Computed values

[LAK] interstitial N in a stack of orthorhombic Hf0.5Zr0.5O2 between W(001) electrodes with 6.0 more O per nm², in the electrode's outer plane at interface 1, 7.5×10¹³ per cm² (remark: one site in one model; far spins add noise; not checked against measurements): formation energy at the electrode's Fermi level (against N2 molecules) = -1.46 eV
[optB88-vdW on rev-vdW-DF2 geometries] bare Rh(111), ordered monolayer of the thiol C8H18S (R-SH → RS* + ½ H2, R = octyl) (remark: not checked against measurements; a small difference, which magnifies errors): reaction energy per added molecule (on going from 4.02 to 4.60 per nm², negative if favourable) = -2.3 eV, reaction energy per added molecule (on going from 4.60 to 5.36 per nm², negative if favourable) = -1.8 eV
[transition-state theory on r²SCAN+rVV10] amorphous SiO2 with 1.4 free OH per nm², etch step (*O)3SiF + HF(g) → (*O)2SiF2 + *OH (HF breaking the Si-O back bond, with a neighbouring group of the surface as the proton's relay), at the Si that starts bonded to F at 1.58, O at 1.63, O at 1.63 and O at 1.65 Å, whose 1.63 Å bond breaks, 1.45 nm² cell (remark: this method missed its lab check on barriers; one patch of a glass that a learned potential made; one site of one small amorphous model; other bonds change too; the surface is metastable, as it has a lower form): log10 of the rate of crossing the barrier in s⁻¹ (from the gas at 1 Torr, per free site, 25 °C) = -14.6, log10 of the rate of crossing the barrier in s⁻¹ (from the gas at 1 Torr, per free site, 250 °C) = -6.9, log10 of the rate of crossing the barrier in s⁻¹ (from the gas at 1 Torr, per free site, 600 °C) = -2.8, log10 of the rate constant of crossing the barrier in s⁻¹ (from the adsorbed state, 25 °C) = -12.5, log10 of the rate constant of crossing the barrier in s⁻¹ (from the adsorbed state, 250 °C) = -1.8, log10 of the rate constant of crossing the barrier in s⁻¹ (from the adsorbed state, 600 °C) = 3.9
[one-shot HSE06 on r²SCAN+rVV10 orbitals and geometries] free-standing ZrO2 slab (parent phase: monoclinic P21/c, orientation: (-101), cation layers: 8), 35 Å² surface cell with 3 O chemisorbed on each side of the slab in a peroxide configuration (remark: not checked against measurements; the k-mesh can miss a band edge): electron affinity (from the bulk band edge, mean of both faces) = 3.77 eV
[ωB97M-V//ωB97X-D3(BJ)] gas-phase dissociative ionization e⁻ + Co(EtCp)H → CoH + EtCp⁺ + 2 e⁻ (remark: not checked against measurements; a ground state's spin is unsure): thermochemical threshold energy at 0 K = 11.06 eV
[r²SCAN+rVV10] I substitutional at the S site of freestanding single-layer 1T-SnS2: most stable charge with Fermi level in mid gap = 1 e
[optB86b-vdW] bilayer of MoSSe (S-Mo-Se from the bottom) midway between AbA BaB and AbA CbC stacking, stacking notation starts at the bottom, capitals mark anions (remark: not checked against measurements; sensitive to the choice of valence shells): energy relative to AbA BaB stacking = 22.10 meV per unit cell, interlayer spacing between the facing atomic planes = 3.245 Å
[PBEsol on rescaled r²SCAN geometries] cubic Al (Fm-3m, cubic), free-standing (100) slab, 0.4 nm thick,, 2 monolayers (remark: not checked against measurements): excess energy over the bulk crystal (0 K) = 0.580 eV/atom, excess energy per nominal surface area (0 K) = 1.15 J/m²
[ωB97M-V//ωB97X-D3(BJ)] gas-phase dissociation InMe(OMe)2⁺ → InMe(OMe)⁺ + OCH3 (remark: not checked against measurements): dissociation energy at 0 K = 1.14 eV
[HSE06 on r²SCAN geometries] Ga-Zn-O in the amorphous phase (Ga:Zn at. ratio 2:1), O atom (bonded to 2 Ga and 1 Zn; 2.46 Å from the defect) at interstitial H (charge -1; as H on metal; nearest metals Ga at 1.7 Å, Ga at 1.8 Å, Ga at 3.2 Å, Ga at 3.3 Å and Ga at 3.6 Å) (remark: such values missed their lab check; a learned potential made the glass; usually not the lowest form at this charge; includes a lasting rearrangement of the glass): quadrupole coupling C_Q of ¹⁷O = 4.99 MHz
[r²SCAN on HSE06 geometries] 4H-SiC (P63mc), interstitial H next to interstitial H, 4H polytype, charge -1, spin 1/2, about C1 symmetry, nucleus: Si with 1 H at 1.81 Å and 4 C at 1.89 to 1.94 Å, 3.88 Å from the atom with the most spin (remark: this charge is never the stable one): net spin on the atom (in its Voronoi cell) = 0.028 electrons
[PBE0-D3(BJ)//ωB97X-D3(BJ)] EI fragmentation Si(GeH3)F3 + e⁻ → [GeH3]⁺ + SiF3 + 2e⁻ (gas phase) (remark: not checked against measurements): thermochemical threshold energy at 0 K = 11.32 eV
[HSE06 ΔSCF on r²SCAN+rVV10 geometries] clean Si(100)-p(2×2) with buckled dimers, C atom (bonded to H and 2 C, and to Si of the surface; one of 2 alike) of intact adsorbed MgCp2, at a coverage of 0.85/nm² (remark: not checked against measurements; partly dissociated, with a bond stretched by over 18%): core-level C 1s binding-energy shift (relative to C bonded to H, 2 C and Mg in gaseous MgCp2) = -0.08 eV
[DFT-r2SCAN] hexagonal NTa (P-6m2, hexagonal), free-standing (10-10) slab, 0.76 nm thick,, 6 atomic planes, top and bottom surfaces differ, upper one terminated by Ta (remark: not checked against measurements): excess energy over the bulk crystal (0 K) = 0.526 eV/atom, excess energy per nominal surface area (0 K) = 2.98 J/m²
[HSE06 on r²SCAN+rVV10 geometries] suspended 4-cation-layer-thick membrane cut parallel to the (110) plane of polar orthorhombic HfO2 (Pmn2_1), clean slab, indexed to a 3.4 × 5.1 × 3.8 Å bulk cell (remark: this method missed its lab check; the k-mesh can miss a band edge): ionisation energy (from the bulk band edge, mean of both faces) = 7.88 eV
[DFT-r2SCAN] amorphous 2:1:1 indium-gallium-zinc oxide, O atom (bonded to 2 In and 1 Ga at 1.96 to 2.11 Å), pristine, quenched model 4 (remark: such values missed their lab check; a learned potential made the glass; the sign means little, as η is near 1): quadrupole coupling C_Q of ¹⁷O = -3.52 MHz, field-gradient asymmetry η = 0.91